Computed values

rhombohedral TaNa3SSe3 [R3m]
functional: DFT (PBEsol)
second-order elastic constant C44: 6.37 GPa
max. Γ phonon freq. (computed cell): 419.4 1/cm
Hill-averaged Poisson ratio: 0.316
polycrystalline longitudinal sound velocity: 2.237 km/s
speed of sound (shear waves, polycrystal): 1.162 km/s
Debye temperature ΘD from the average sound velocity: 109.9 K

rhombohedral InCu2Mg4 [R-3m]
functional: PET-MAD-S 1.6 (machine-learned potential)
second-order elastic constant C44: 17.75 GPa
Hill-averaged Poisson ratio: 0.400
polycrystalline longitudinal sound velocity: 3.869 km/s
speed of sound (shear waves, polycrystal): 1.582 km/s
Debye temperature ΘD from the average sound velocity: 202.0 K

tetragonal Al2Ga4P3As3 [P-4m2]
functional: GFN1-xTB (tight binding)
second-order elastic constant C44: 37.69 GPa
Hill-averaged Poisson ratio: 0.263
estimated Vickers hardness (empirical correlation): 4.764 GPa
polycrystalline longitudinal sound velocity: 4.954 km/s
speed of sound (shear waves, polycrystal): 2.811 km/s
Debye temperature ΘD from the average sound velocity: 329.4 K

Rh2Ni3 [I4/mmm]
functional: PET-OMat-S (machine-learned potential)
second-order elastic constant C44: 139.9 GPa
Hill-averaged Poisson ratio: 0.308
polycrystalline longitudinal sound velocity: 5.670 km/s
speed of sound (shear waves, polycrystal): 2.987 km/s
Debye temperature ΘD from the average sound velocity: 431.8 K

tetragonal AgLaTe2 [P-421m]
functional: MACE-MPA-0+D3(BJ) (machine-learned potential)
second-order elastic constant C44: 13.68 GPa
max. Γ phonon freq. (computed cell): 155.6 1/cm
Hill-averaged Poisson ratio: 0.298
polycrystalline longitudinal sound velocity: 2.855 km/s
speed of sound (shear waves, polycrystal): 1.533 km/s
Debye temperature ΘD from the average sound velocity: 161.3 K

In4Al2AsBi5 [P3m1]
functional: PET-MAD-S 1.6 (machine-learned potential)
second-order elastic constant C44: 18.78 GPa
Hill-averaged Poisson ratio: 0.281
polycrystalline longitudinal sound velocity: 3.259 km/s
speed of sound (shear waves, polycrystal): 1.798 km/s
Debye temperature ΘD from the average sound velocity: 183.2 K

Mg4Zn4S7Se [P3m1]
functional: PET-OMat-S (machine-learned potential)
second-order elastic constant C44: 18.36 GPa
Hill-averaged Poisson ratio: 0.328
polycrystalline longitudinal sound velocity: 5.362 km/s
speed of sound (shear waves, polycrystal): 2.713 km/s
Debye temperature ΘD from the average sound velocity: 322.8 K

tetragonal AlYLi2O4 [I-42m]
functional: PET-OMAD-S (machine-learned potential)
second-order elastic constant C44: 66.03 GPa
Hill-averaged Poisson ratio: 0.287
polycrystalline longitudinal sound velocity: 6.808 km/s
speed of sound (shear waves, polycrystal): 3.720 km/s
Debye temperature ΘD from the average sound velocity: 571.0 K

rhombohedral Al2Ga2In3Sb7 [R3m]
functional: DFT (PBEsol)
second-order elastic constant C44: 22.10 GPa
Hill-averaged Poisson ratio: 0.281
estimated Vickers hardness (empirical correlation): 3.658 GPa
polycrystalline longitudinal sound velocity: 3.886 km/s
speed of sound (shear waves, polycrystal): 2.143 km/s
Debye temperature ΘD from the average sound velocity: 225.7 K

V2NiSi [P4/mmm]
functional: SevenNet-l3i5 (machine-learned potential)
remark: doubtful: the cell is unstable against strain in DFT
second-order elastic constant C44: 93.16 GPa
Hill-averaged Poisson ratio: 0.365

tetragonal Ir2CaBaN2 [P-4m2]
functional: PET-MAD-S 1.6 (machine-learned potential)
second-order elastic constant C44: 23.86 GPa
Hill-averaged Poisson ratio: 0.328
polycrystalline longitudinal sound velocity: 4.474 km/s
speed of sound (shear waves, polycrystal): 2.262 km/s
Debye temperature ΘD from the average sound velocity: 283.5 K

tetragonal GaZnBa2 [P4/mmm]
functional: PET-OMat-S (machine-learned potential)
second-order elastic constant C44: 17.65 GPa
Hill-averaged Poisson ratio: 0.252
polycrystalline longitudinal sound velocity: 2.919 km/s
speed of sound (shear waves, polycrystal): 1.680 km/s
Debye temperature ΘD from the average sound velocity: 169.9 K

rhombohedral Cu2AgBa2 [R-3m]
functional: PET-MAD-S 1.6 (machine-learned potential)
second-order elastic constant C44: 2.32 GPa
Hill-averaged Poisson ratio: 0.344

tetragonal Al3CuAg [I4mm]
functional: EAM (force field)
second-order elastic constant C44: 41.36 GPa
Hill-averaged Poisson ratio: 0.354

rhombohedral GaSc3YN5 [R3m]
functional: PET-OMat-S (machine-learned potential)
second-order elastic constant C44: 76.89 GPa
Hill-averaged Poisson ratio: 0.289
polycrystalline longitudinal sound velocity: 7.655 km/s
speed of sound (shear waves, polycrystal): 4.168 km/s
Debye temperature ΘD from the average sound velocity: 607.9 K

tetragonal SnSi2Ge3 [I-4m2]
functional: DFT (PBEsol)
second-order elastic constant C44: 55.24 GPa
Hill-averaged Poisson ratio: 0.229
estimated Vickers hardness (empirical correlation): 6.977 GPa
polycrystalline longitudinal sound velocity: 5.327 km/s
speed of sound (shear waves, polycrystal): 3.159 km/s
Debye temperature ΘD from the average sound velocity: 363.8 K

rhombohedral Zn2V2C [R-3m]
functional: PET-OMat-S (machine-learned potential)
second-order elastic constant C44: 22.90 GPa
Hill-averaged Poisson ratio: 0.327
polycrystalline longitudinal sound velocity: 5.205 km/s
speed of sound (shear waves, polycrystal): 2.638 km/s
Debye temperature ΘD from the average sound velocity: 376.8 K

AgTi4 [I4/mmm]
functional: PET-OMat-S (machine-learned potential)
second-order elastic constant C44: 63.49 GPa
Hill-averaged Poisson ratio: 0.317
polycrystalline longitudinal sound velocity: 5.146 km/s
speed of sound (shear waves, polycrystal): 2.666 km/s
Debye temperature ΘD from the average sound velocity: 343.7 K

tetragonal ZnCoFe2 [P4mm]
functional: PET-OMat-S (machine-learned potential)
remark: doubtful: it relaxed to a cell whose proportions differ from the given one's by over 8%
second-order elastic constant C44: 96.29 GPa
Hill-averaged Poisson ratio: 0.359

rhombohedral HfIn2N2 [R-3m]
functional: HSE06+D3(BJ)
second-order elastic constant C44: 11.17 GPa
Hill-averaged Poisson ratio: 0.304

MgPd3Cu2 [P-3m1]
functional: PET-OMat-S (machine-learned potential)
second-order elastic constant C44: 39.98 GPa
Hill-averaged Poisson ratio: 0.343
polycrystalline longitudinal sound velocity: 4.582 km/s
speed of sound (shear waves, polycrystal): 2.243 km/s
Debye temperature ΘD from the average sound velocity: 309.3 K

hexagonal ZrWC2 [P-6]
functional: PET-OMat-S (machine-learned potential)
second-order elastic constant C44: 117.2 GPa
Hill-averaged Poisson ratio: 0.330
polycrystalline longitudinal sound velocity: 6.047 km/s
speed of sound (shear waves, polycrystal): 3.045 km/s
Debye temperature ΘD from the average sound velocity: 439.6 K

tetragonal MoV5Si2 [P-4m2]
functional: PET-MAD-S 1.6 (machine-learned potential)
second-order elastic constant C44: 103.3 GPa
Hill-averaged Poisson ratio: 0.276
polycrystalline longitudinal sound velocity: 7.296 km/s
speed of sound (shear waves, polycrystal): 4.056 km/s
Debye temperature ΘD from the average sound velocity: 570.4 K

Ti5MoAl2C4 [P-3m1]
functional: MACE-MPA-0 (machine-learned potential)
second-order elastic constant C44: 96.54 GPa
Hill-averaged Poisson ratio: 0.218
polycrystalline longitudinal sound velocity: 7.743 km/s
speed of sound (shear waves, polycrystal): 4.648 km/s
Debye temperature ΘD from the average sound velocity: 656.1 K